Computed values

Task: estimate the DFT-HSE06 result for Cd incorporated on the Zn sublattice (CdZn) in ZnAl3 (#12) (1 in 9).
Answer: density of states within about 0.4 eV of the Fermi level 0.335 states/eV per atom

Q: What does AM05 give for a neutral In vacancy defect (VIn) (site 2 of 4) in In4N3P (#156) (32-atom cell)?
A: The density of states within about 0.4 eV of the Fermi level is 0.248 states/eV per atom.

Q: What does r2SCAN+SOC give for PtSbSe (P3m1)?
A: The density of states within about 0.2 eV of the Fermi level is 0.414 states/eV per atom and the mean Fermi velocity is 6.974 10⁵ m/s.

Task: estimate the EV93 result for Pb incorporated on the Sn sublattice (PbSn) (8-fold site) in Zr5Sn4 (#193) (12.5% Pb).
Answer: density of states within about 0.4 eV of the Fermi level 0.603 states/eV per atom

Q: What does HISS+SOC give for the (100) surface of CaPtAuAl2 (#129) (8.6 Å film)?
A: The calculated band gap is 0.00 eV.

Task: estimate the DFT-HSE06 result for the (010) surface of wurtzite-derived CdGeN2 (3.4 Å film).
Answer: electron affinity 3.75 eV

Task: estimate the DFT (LDA) result for the (010) surface of Ti2Se3 (#11) (8.8 Å film).
Answer: calculated band gap 0.00 eV

Task: estimate the DFT-PBEsol result for a neutral Si vacancy in Zr3FeAl3Si2 (P31m) (27-atom cell, from the pure elements).
Answer: defect formation energy 2.47 eV

Q: What does N12 give for Co incorporated on the Al sublattice (CoAl) in delafossite CuAlO2 (#166) (1 in 16)?
A: The calculated widest gap near the Fermi level is 1.436 eV and the calculated gap between filled and empty levels is 1.436 eV.

Q: What does DFT-PBEsol give for ScZrTe (#129)?
A: The lowest optical phonon at the zone centre (negative if imaginary) is 86.07 cm⁻¹.

Task: estimate the DFT-HSE06 result for the (110) surface of Fe5Pt4Pd (#10) (6.9 Å film).
Answer: net moment 1.87 μB/atom

Q: What does DFT-PBEsol give for Zn incorporated on the Al sublattice (ZnAl) (site 2 of 2) in BaAl4O7 (#15) (1 in 8)?
A: The calculated widest gap near the Fermi level is 3.728 eV and the calculated gap between filled and empty levels is 0.000 eV.

Task: estimate the DFT-HSE06 result for the (010) surface of CsK2Br3 (#71) (13.7 Å film).
Answer: calculated band gap 5.37 eV

Task: estimate the PET-MAD-S 1.6 (machine-learned potential) result for KGaPo2 (#140).
Answer: volume 34.4 Å³/atom

Task: estimate the DFT-r2SCAN result for As incorporated on the Se sublattice (AsSe) (next to 4 Zn) in ordered Cd0.5Zn0.5S0.25Se0.75 (#156) (1 in 12) (remark: doubtful: the moment doesn't fit the electron count, so bands are partly filled on this k-mesh).
Answer: net spin moment of the cell 0.773 μB and largest spin moment on one atom 0.213 μB

Task: estimate the N12 result for the (110) surface of Sc5Pd4Al (#123) (9.3 Å film).
Answer: calculated band gap 0.00 eV